First-principles data

| crystal | symmetry | system | theory | remark | result |
|---|---|---|---|---|---|
| the reaction NH3* → NH2* + H* on Mo(110) precovered with 1.8 CH2CHCH2 per nm² | - | 1.12 nm² cell | rev-vdW-DF2 | this method missed its lab check on clean surfaces' barriers; any barrier to entering the layer is left out | transition-state level on the energy profile, with the gas-phase reactant as zero -0.30 eV |
| chlorine-covered rutile TiO2(110) with 2.6 on-top and 2.6 bridge-site Cl atoms per nm² | - | etch step *TiCl + HCl(g) → *TiCl-Cl + H (on 1 O) (HCl splitting its H-Cl bond), 1.15 nm² cell | RPBE//r2SCAN+rVV10 | not checked against measurements; a higher saddle may lie on the way; includes the strain of a crowded layer; other bonds change too; sensitive to the slab's thickness; the product isn't quite the equation's; the saddle covers only a later part of the step; the saddle covers only part of the step | reverse activation energy 0.37 eV |
| the aqueous cleavage of the Si-N bond of Si(NH2)3-NHSiF3 (a cluster model of silicon nitride) by HF | - | 3 further explicit waters, etchant at 1 mol/L, associative path | PBE0-D3(BJ)/SMD//B3LYP-D4 | this method missed its lab check; the change with temperature is unreliable; probably overstates the barrier, as another protonated group would leave first; ωB97M-V's Si-N barriers are far below those from measured etch rates | per-bond log10 TST rate (rate in s⁻¹) for 1 M etchant at T = 80 °C -0.3 |
| reaction Ru(acac)3* → Ru(CH3C(O)CHC(CH2)O)(acac)2* + H* on Ru(0001) precovered with 5.0 O per nm² | - | 1.59 nm² cell, acac: acetylacetonate | RPBE//rev-vdW-DF2 | the reactant is unbound in this method, so this means little | activation energy from the adsorbed reactant 0.14 eV |
| β-Ga2O3 | C2/m | vacancy of Ga, on the Ga site with 4 O neighbours at a mean 1.84 Å, net spin 1 μB at charge -2 and 0 μB at charge -3, in a metastable form at charge -2 | HSE06 | one charge is never the lowest (negative U); the carrier changes its orbital on the way; such barriers missed their lab check, and real ones can be far lower | classical electron trapping barrier from configuration-coordinate potential energy curves, defect charge -2 before capture 0.11 eV; Marcus activation energy for electron capture by the defect in charge state -2 0.30 eV |
| fluorinated m-HfO2(-111) slab with F coverage of 18.3 nm⁻² | - | one impact of a neutral 5 eV F atom, incident along the normal, on a line that passes 1.14 Å from F 1.0 Å above the top and 1.30 Å from Hf 0.5 Å below the top, slab at 0 K, at the moment of the greatest force on the projectile | r2SCAN molecular dynamics | the total energy wasn't well conserved; one trajectory, not a mean | instantaneous projectile kinetic energy 3.28 eV |
| C | Fd-3m | V on C's site, neutral, 1 unpaired electron | r2SCAN + T-matrix and Boltzmann transport | this method missed its lab check; leaves out scattering by the defect's spin or reorientation; rough, as its electronic state depends on the k-points | defect density required to reduce the lattice thermal conductivity by 10% at room temperature 1.2e+18 per cm³; defect density required to reduce the lattice thermal conductivity by 50% at room temperature 1.7e+19 per cm³ |
| melt-quenched amorphous InGaZnO4 (quench rate 270 K/ps) | - | O atom (bonded to 1 In, 1 Ga and 1 Zn; 3.12 Å from the defect) at interstitial H (charge +1; as a hydroxyl; nearest metals Ga at 2.4 Å, Zn at 2.4 Å, Zn at 2.6 Å, Zn at 2.9 Å and Zn at 3.2 Å) | HSE06 on r2SCAN geometries | such values missed their lab check; a learned potential made the glass | oxygen-17 quadrupolar coupling C_Q -5.64 MHz |
| Ti-doped polar orthorhombic ZrO2 (Pca2₁) with Ti on 12.5% of cation sites | - | stress-free, one quasi-random Zr28Ti4O64 cell, uniform polarization reversal through the tetragonal structure | LDA | not checked against measurements | energy barrier to polarisation reversal, ΔE_b 41.4 meV per formula unit; ΔE between final and initial polarization states, E_final − E_initial, with dopants kept on their original sites 2.5 meV per formula unit; half of the polarisation reversal 2P_s along the c-axis 57.6 μC/cm2 |
| a-SiC:H with 42 at.% H (modeled as Si40C44H60) | - | reaction Si-Si + HCl → Si-Cl + H-Si of one molecule with one Si-Si bond, at one 2.28 Å bond picked for a low transition state, with the attacked Si bonded to 2 C and 2 Si, and the leaving Si to 3 C and 1 Si at angles of 103°, 112° and 117° to the bond | r2SCAN+rVV10 | the glass is a bond-switching model; other bonds change too | ΔE_ZPE at the TS (vs. free gas + empty glass) -0.02 eV; ΔZPE of reaction (vs. free molecule + bare glass) 0.08 eV |
| adsorbate-free Rh (111) facet | - | surface Rh atom (bonded to 9 Rh, and to C of the adsorbate; 0.1 Å above the adsorbate-free surface's top heavy atom; one of 6 alike) beside reacted Mo(CO)6 (split into C4MoO4 (on Rh) and 2 × CO (on Rh)), coverage 1.01 per nm² | PBEsol ΔSCF on r2SCAN+rVV10 geometries | its lab check passed, but had no case like this; other products may be lower | Rh 3d5/2 BE (vs. E_F, one-point calibration to experiment) 306.88 eV; Rh 3d5/2 chemical shift referenced to the substrate's own Rh 3d5/2 line -0.34 eV |
| a single Mo adatom on monolayer MoTe2 | - | - | transition-state theory on HSE06//r2SCAN+rVV10 with r2SCAN+rVV10's prefactor | the same calculation in r2SCAN+rVV10 missed its lab check on barriers; the adatom is metastable, as it's lower once it enters or rearranges the surface; functionals disagree on its spin | hopping rate per path in the easiest direction at 25 °C 5.7e+09 s⁻¹; hopping rate per path in the easiest direction at 100 °C 2e+10 s⁻¹; hopping rate per path in the easiest direction at 250 °C 8.1e+10 s⁻¹ |
| low quartz (SiO2) | - | Ag(i) center, net spin 1 μB at charge 0 and 0 μB at charge -1, in a metastable form at charge -1 | HISS | one charge is never the lowest (negative U); such barriers missed their lab check, and real ones can be far lower | classical electron trapping barrier from configuration-coordinate potential energy curves, defect charge 0 before capture 0.10 eV; Marcus activation energy for electron capture by the defect in charge state 0 0.09 eV |
| SiO2 on the Si3N4 substrate | - | O atom (bonded to 2 Si at 1.59 to 1.61 Å with an angle of 134°; 4.1 Å from the defect's centre; 0.7 Å into the amorphous SiO2 from the interface) at an O vacancy (charge 0; 2.7 Å into the amorphous SiO2 from the interface) in a stack | PBEsol ΔSCF on HSE06 geometries | atoms' shifts narrowly missed their lab check; one small model of the interface | ΔBE(O 1s) vs. the interior mean of defect-free amorphous SiO2 -0.40 eV; O 1s core-level shift in the initial-state approximation, relative to the average for atoms inside the amorphous SiO2 in the absence of the defect -0.14 eV; core-hole relaxation contribution to the O 1s chemical shift vs. the defect-free a-SiO2 interior average -0.26 eV |
| elementary step AlH3* + CuI* → AlH3I* + Cu* on Al-terminated θ-CuAl2(001) | - | - | rev-vdW-DF2 | this method puts whole depositions too far uphill; the surface itself rearranges | reaction energy with each species adsorbed separately 0.13 eV |
| amorphous In-Zn-O with In:Zn = 1:5 | - | O atom (bonded to 1 In and 3 Zn; 3.99 Å from the defect) at an O vacancy holding one H (charge -1; as H on metal; the missing O was bonded to 4 Zn; nearest metals Zn at 1.8 Å, Zn at 1.9 Å, Zn at 2.2 Å, Zn at 2.8 Å and Zn at 3.4 Å) | r2SCAN | such values missed their lab check; a learned potential made the glass; it may ionize in a larger cell; metals trap two of the electrons, and in HSE06 such forms are almost never as stable as charge +1; the sign means little, as η is near 1 | oxygen-17 quadrupolar coupling C_Q 2.38 MHz; EFG tensor asymmetry 0.91 |
| gas-phase dissociation GeMe(NH2)3 → Ge(NH2)3 + CH3 | - | - | PBE0-D3(BJ)//ωB97X-D3(BJ) | not checked against measurements | bond dissociation energy D_0 3.21 eV |
| bare AlN(10-10) | - | band of the antisymmetric deformation of CH3 bonded to Al and Si (mixed with the antisymmetric deformation of CH3 bonded to Si; 2 modes per cell) at the reacting site after the step SiMe3(NMe2) → SiMe3* + NMe2*, 0.9 nm² cell | r2SCAN+rVV10 | not checked against measurements; the product may have lower forms | infrared intensity I_⊥ (per cell, field perpendicular to the surface plane) 3.2 km/mol |
| gaseous cyclo[C(CH(CH3)2)CH2CH2C(CH3)CHCH] | - | 10 Pa in 100 Pa of N2 | unimolecular rate theory on CCSD(T)//PBE0-D3(BJ) | the same calculation in ωB97M-V missed its lab check on main-group rates; faster routes may be missing | log k upper limit (base 10, k in s⁻¹) for total one-step unimolecular decomposition at 100 °C -20.3; log k upper limit (base 10, k in s⁻¹) for total one-step unimolecular decomposition at 200 °C -11.9; log k upper limit (base 10, k in s⁻¹) for total one-step unimolecular decomposition at 300 °C -6.4; log k upper limit (base 10, k in s⁻¹) for total one-step unimolecular decomposition at 400 °C -2.6; conservative (lower-bound) decomposition temperature, total one-step unimolecular rate of 0.01 s⁻¹ 420 °C |
| zinc-blende SiC (3C, F-43m) containing 4.5×10²⁰ Al atoms/cm³ in place of 0.926% of the Si atoms | - | periodic array of neutral dopants, at the undoped r2SCAN lattice, no spin-orbit coupling | LAK on r2SCAN geometries | the same calculation in HSE06 missed its lab check | calculated Δ(E_C − E_V) of the pristine host with the same density p of jellium-compensated holes 0.012 eV; m*_h,opt of the undoped host at matched carrier density with jellium compensation 0.687 m0; unscreened plasma energy of the undoped host at the same hole concentration with a jellium background 0.948 eV |
| gaseous WI3 | - | - | PBE0-D3(BJ) | - | ΔE(BS doublet − quartet) 62.9 kJ mol⁻¹ |
| fcc Cu | - | averaged over orientations, single crystal with fully diffuse surfaces | PBEsol + a Boltzmann size-effect model | - | thin-film resistivity at 295 K and 5 nm thickness 6.97 micro-ohm cm; thin-film resistivity at 295 K and 10 nm thickness 4.53 micro-ohm cm; thin-film resistivity at 295 K and 20 nm thickness 3.15 micro-ohm cm; thin-film resistivity at 295 K and 50 nm thickness 2.23 micro-ohm cm |
| reaction FeH2(CO)(g) → FeH(CO)(g) + H(g) | - | - | B2GP-PLYP-D3(BJ)//ωB97X-D3(BJ) | not checked against measurements; a ground state's spin is unsure; spin-contaminated | bond dissociation energy D_0 1.44 eV |
| a-Al2O3 slab with 7.2 surface OH per nm² | - | butylsilane adsorbed, 1.11 nm² cell | optB88-vdW//r2SCAN+rVV10 | not checked against measurements; includes a surface proton's move; one patch of a glass that a learned potential made; the slab has a lower form | energy change on adsorption of the intact molecule (negative if bound) -0.92 eV |
| the gas-phase reaction Si(tBu)Cl3 → SiCl3 + tBu | - | - | PBE0-D3(BJ) | - | Si-C internuclear distance to the outgoing ligand in the undissociated reactant 1.873 Å; total Wiberg-Mayer bond order to the leaving ligand 0.81; relaxed force constant of the bond that breaks 270 N/m; net Bader charge on the leaving group in the reactant -0.60 e; vertical bond dissociation energy, electronic energy only 383 kJ mol⁻¹ |
| single Ru adatom on the W(110) surface alloy with 25 at.% Pd in the outermost layer | - | - | RPBE | not checked against measurements; the added element's arrangement is assumed | hopping barrier along the easiest diffusion direction 1.472 eV; energy barrier for the exchange mechanism with a surface atom 1.304 eV |
| CH3N(CH2)CHCN(CH3)CH3(a) → CH3N(CH)CHCN(CH3)CH3(a) + H(a) on the Co(0001) facet | - | - | harmonic transition-state theory on optB88-vdW//rev-vdW-DF2 | the same calculation in rev-vdW-DF2 missed its lab check on barriers | log10(k_1/s⁻¹), forward step, T = 200 °C 8.0; log10(k_1/s⁻¹), forward step, T = 300 °C 8.9; log10(k_1/s⁻¹), forward step, T = 400 °C 9.5; log10 of the reverse rate constant in s⁻¹ at 300 °C, per site at unit coverages 7.9 |
| gas-phase reaction SiH2Cl2 + H2O → SiHCl2(OH) + H2 | - | - | PBE0-D3(BJ) | not checked against measurements; the barrier from the reactants' complex may be much higher | one-step enthalpic barrier at 298 K, measured from the isolated reactants 123.8 kJ mol⁻¹; ΔS‡ (298 K, 1 bar), one step, relative to separated reactants -143 J/(mol K) |
| Cu2Al3 | #164 | stoichiometric crystal | PBEsol + transition-state theory with r2SCAN vibrations | the same calculation in r2SCAN missed its lab check on diffusion in compounds; a lower path may exist | E_a of Al net-transport diffusivity (not tracer) at 300 °C, ⊥ c 1.18 eV; log10 of the mass-transport (not tracer) diffusion coefficient of Al in cm²/s at 100 °C in the basal plane -17.7; log10 of the mass-transport (not tracer) diffusion coefficient of Al in cm²/s at 300 °C in the basal plane -12.2; log10 of the mass-transport (not tracer) diffusion coefficient of Al in cm²/s at 400 °C in the basal plane -10.6 |
| amorphous In-Zn-O with In:Zn = 1:3 | - | In atom (bonded to 6 O at 2.10 to 2.63 Å), defect-free, quenched sample 3 | HSE06 on r2SCAN geometries | such values missed their lab check, which had only other elements; a learned potential made the glass | nuclear quadrupole interaction constant C_Q(¹¹⁵In) 250 MHz |
| (0001)-oriented β-Si3N4 with surface concentrations of 6.0 × 10¹⁴ NH2/cm² and 6.0 × 10¹⁴ NH/cm² | - | Si atom (in H4NSi; bonded to 2 H and N, and to N of the surface) of the adsorbed product of the step N-SiH2I* + NH3 → N-SiH2(NH2)* + HI (earlier: SiH2I2 binds at N-H and loses I as HI), coverage 0.67 per nm² | HSE06 ΔSCF on r2SCAN+rVV10 geometries | not checked against measurements; the product may have lower forms | Si 2p3/2 BE shift relative to gas-phase SiH2I2 (Si bonded to 2 H and 2 I) -2.66 eV |
| Cu(C5H5N)(H2O)2⁺ (aq) | - | T-shaped, singlet, ligand bound by 1 ring N; ligand, in any protonation state: pyridine | B3LYP-D4/C-PCM with 12 explicit outer waters | - | avg. d(Cu–N_ring) 1.924 Å; average Cu–O distance to the coordinated water molecules 2.137 Å; number of solute–H···OH₂ hydrogen bonds to the outer waters 4; n_HB accepted from outer-shell waters 2 |